At the transition-state theory on rev-vdW-DF2//r²SCAN+rVV10 (no better than guessing on published processes) level, the initial uptake of tetrakis(dimethylamido)zirconium after the inhibitor bis(dimethylamino)dimethylsilane (100 Pa; a full layer wherever it stays) on bare TiN(100) versus hydroxylated monoclinic ZrO2(-111), with 4.5 bridging OH per nm² (precursor at 10 Pa) (remark: this method missed its lab check on sticking probabilities; first steps on ideal surfaces, not a film's selectivity; this approach missed its lab check on selectivity; uptake on TiN(100) is rough; uptake on ZrO2 may be too low) shows a decimal log of the ratio of uptake rates on TiN(100) and on ZrO2 at 150 °C of 56.0.